DFT results

When SiI2ClF5 in P1 is calculated with r2SCAN+D4, the ΔHf is -2.06 eV/atom.
We ran r2SCAN on Heusler LiAg2In and found that its ΔHf is -0.22 eV/atom.
We ran r2SCAN on ordered Sr0.5Ca0.5F2 in P4/nmm and found that its ΔHf is -4.21 eV/atom.
We ran r2SCAN on BaPtZn in P63/mmc and found that its ΔHf is -0.74 eV/atom.
We ran r2SCAN+rVV10 on AuBrF in Ibam and found that its ΔHf is -0.58 eV/atom.
We ran r2SCAN on Ta2NiBe3 in P63/mmc and found that its ΔHf is -0.28 eV/atom.
We ran r2SCAN+U on Sr2AgFeO5 in Ima2 and found that its ΔHf is -1.96 eV/atom.
We ran r2SCAN+U on VF3 in Fd-3m and found that its ΔHf is -3.18 eV/atom. Measurements on VF3 (R-3c) find a formation enthalpy of -1297 kJ/mol (298.15 K).
We ran r2SCAN on Sr(ClO3)2 in Fdd2 and found that its ΔHf is -0.85 eV/atom. Experiment gives Sr(ClO3)2 (Fdd2) a formation enthalpy of -766 kJ/mol, or -0.882 eV/atom (single crystal, 298 K).
When Zn4MnTe5 in I-4 is calculated with r2SCAN+rVV10, the ΔHf is -0.53 eV/atom.
When LiMo4O8 in P2 is calculated with r2SCAN+U, the ΔHf is -1.97 eV/atom.
When Na2PbO(OH)2 in P4/nmm is calculated with r2SCAN+rVV10, the ΔHf is -1.38 eV/atom.
When Ba2Mn3As2Te2 in P-4m2 is calculated with r2SCAN, the ΔHf is -1.10 eV/atom.
When Cs2NaAgCl6 in Fm-3m is calculated with r2SCAN+rVV10, the ΔHf is -1.59 eV/atom.
When Hf2MnIrH2 in P21/m (spin polarization neglected) is calculated with r2SCAN, the ΔHf is -0.42 eV/atom.
We ran r2SCAN+U on CdFeF6 in P-1 and found that its ΔHf is -2.25 eV/atom.
We ran HSE06 on Y2Mg7S10 in P-1 and found that its ΔHf is -1.75 eV/atom.
When Sc2Pt5In4 in P3m1 is calculated with r2SCAN, the ΔHf is -0.88 eV/atom.
We ran r2SCAN on Fe2Ga5 in I4/mmm and found that its ΔHf is 0.10 eV/atom.
When TlUO3Cl in P21/m is calculated with r2SCAN, the ΔHf is -2.54 eV/atom.
We ran rev-vdW-DF2 on AlOBr in Pmmn and found that its ΔHf is -2.24 eV/atom.
When Au2Al in Pnma is calculated with r2SCAN, the ΔHf is -0.32 eV/atom. Experiment gives Au2Al (phase not stated) a formation enthalpy of -25 kcal/mol (298 K).
We ran r2SCAN+rVV10 on Tl3Mo2Cl9 in R3m and found that its ΔHf is -1.29 eV/atom.
We ran r2SCAN on CaMg9O10 in Cmmm and found that its ΔHf is -2.93 eV/atom.